DFT results

gas-phase DEA pathway of Ni(CO)4 with Ni(CO)3⁻ as the ionic fragment and CO as the neutral fragment; B2GP-PLYP-D3(BJ)//ωB97X-D3(BJ) (remark: not checked against measurements; the double hybrid and the other functionals disagree; spin-contaminated); thermochemical threshold at 0 K: 0.78 eV
gas-phase dissociative electron attachment e⁻ + TiCl3(StBu) → TiCl2(StBu) + Cl⁻; PBE0-D3(BJ)//ωB97X-D3(BJ) (remark: not checked against measurements); thermochemical threshold at 0 K: 0.37 eV
gas-phase ion-pair dissociation e⁻ + SnFCl → SnCl⁺ + F⁻ + e⁻; B2GP-PLYP-D3(BJ)//ωB97X-D3(BJ) (remark: not checked against measurements); thermochemical threshold at 0 K: 8.83 eV
gas-phase ion-pair dissociation e⁻ + CFBr2 → CFBr⁺ + Br⁻ + e⁻; CCSD(T)//ωB97X-D3(BJ) (remark: not checked against measurements); thermochemical threshold at 0 K: 8.44 eV
gas-phase dissociative ionization e⁻ + Ta(O)H(OiPr)2 → Ta(O)H(OiPr) + OiPr⁺ (rearranged) + 2 e⁻; B2GP-PLYP-D3(BJ)//ωB97X-D3(BJ) (remark: not checked against measurements); thermochemical threshold at 0 K: 11.18 eV
the gas-phase dissociative electron attachment e⁻ + AlMe3(py) → AlMe3⁻ + pyridine, py: pyridine; PBE0-D3(BJ)//ωB97X-D3(BJ) (remark: not checked against measurements); thermochemical threshold at 0 K: 1.10 eV
gas-phase dissociative electron attachment e⁻ + Hmmp → mmp + H⁻, parent molecule: 1-methoxy-2-methyl-2-propanol, mmp: 1-methoxy-2-methyl-2-propoxyl radical; B2GP-PLYP-D3(BJ)//ωB97X-D3(BJ) (remark: not checked against measurements); thermochemical threshold at 0 K: 3.98 eV
the gas-phase ion-pair formation e⁻ + GeH2(vinyl) → GeH2⁻ + C2H3⁺ + e⁻; PBE0-D3(BJ)//ωB97X-D3(BJ) (remark: not checked against measurements); thermochemical threshold at 0 K: 10.17 eV
gas-phase dissociative electron attachment e⁻ + GaH(NMe2) → Ga(NMe2) + H⁻; B2GP-PLYP-D3(BJ)//ωB97X-D3(BJ) (remark: not checked against measurements); thermochemical threshold at 0 K: 0.74 eV
gas-phase dissociative electron attachment e⁻ + nBu → nPr + CH2⁻, parent molecule: butyl radical; CCSD(T)//ωB97X-D3(BJ) (remark: not checked against measurements); thermochemical threshold at 0 K: 3.53 eV
AlCl(NCO)⁺ formation from gas-phase AlCl2(NCO) (e⁻ + AlCl2(NCO) → AlCl(NCO)⁺ + Cl + 2e⁻); PBE0-D3(BJ)//ωB97X-D3(BJ) (remark: not checked against measurements); thermochemical threshold at 0 K: 12.70 eV
electron-induced heterolytic dissociation IrBr(CO) → IrBr⁻ + CO⁺ in the gas phase; ωB97M-V//ωB97X-D3(BJ) (remark: not checked against measurements; a ground state's spin is unsure); thermochemical threshold at 0 K: 14.71 eV
gas-phase ion-pair formation e⁻ + SbH2(vinyl) → SbH2⁻ + C2H3⁺ + e⁻; CCSD(T)//ωB97X-D3(BJ) (remark: not checked against measurements); thermochemical threshold at 0 K: 10.00 eV
the gas-phase dissociative ionization e⁻ + RhBr(CO)2 → RhBr(CO)⁺ + CO + 2 e⁻; PBE0-D3(BJ)//ωB97X-D3(BJ) (remark: not checked against measurements); thermochemical threshold at 0 K: 10.94 eV
Te–Cl bond scission on electron attachment to gas-phase TeCl giving Te⁻ and neutral Cl; PBE0-D3(BJ)//ωB97X-D3(BJ) (remark: not checked against measurements); thermochemical threshold at 0 K: 0.81 eV
gas-phase dipolar dissociation e⁻ + Au(C2H4) → C2H4⁺ + Au⁻ + e⁻; CCSD(T)//ωB97X-D3(BJ) (remark: not checked against measurements); thermochemical threshold at 0 K: 8.70 eV